Computed values

DD-r²SCANH with spin-orbit coupling predicts that HgZnS2 (space group R3m) has a DD-r²SCANH direct–fundamental gap difference E<sub>g</sub>,dir − E<sub>g</sub> of 0.00 eV.

HSE06 gives Mg<sub>2</sub>SnF<sub>6</sub> (space group C2/c) a volume per atom of 12 Å^3/atom.

r²SCAN predicts that La<sub>7</sub>Tl<sub>3</sub>N<sub>2</sub> (space group Cmmm) has a volume per atom of 28 Å^3/atom.

r²SCAN gives the YUPd<sub>6</sub>(112) surface (space group P4/mmm) a surface formation energy of 1.5 J m-2.